Simulation summary

KAcTe2 (R-3m) / r²SCANh / magnetic moment 0.00 μ_B/atom
InHf2GeTe2 (P63/mmc) / r²SCAN+rVV10 / G 35 GPa / Young's modulus 87 GPa
LiRhAl2(1 1 0) surface (Cmcm) / r2SCAN / work function Φ 3.35 eV
Hf4H (P3m1) / r2SCAN / ΔEf -0.09 eV/atom
Sc3Hf2N5 (I4/mmm) / r2SCAN / calculated band gap Eg 0.00 eV
TiFeSi2(1 1 0) surface (Pbam) / r2SCAN / work function Φ 4.12 eV
Zr2CuSi2PSe (P4/nmm) / r²SCAN+rVV10 / ΔEf -0.99 eV/atom
α-LiSiON / DD-RSH-CAM / calculated band gap Eg 8.86 eV
Ca4Bi9CdSbO30 (P312) / r²SCAN+rVV10 / mean atomic volume 14.3 Å³/atom
Y2CuAl3 (P63/mmc), (11-22) surface / r2SCAN / surface formation energy 1.33 J/m^2
CsRh4Ge3 (R-3m) / r²SCAN+rVV10 / G 22 GPa / Young's modulus 60 GPa
TiNi2Pt(2 1 2) surface (P4/mmm), spin polarization neglected / r2SCAN / work function Φ 4.49 eV